Computed values

Within DFT-PBEsol, tetragonal Bi1 Mg1 Rb1 (space group P4/nmm) is found to have a calculated band gap of 0.4 eV.
Within r2SCANh, tetragonal Cl2 Cs1 (space group I4/mmm) is found to have a calculated band gap of 3.3 eV.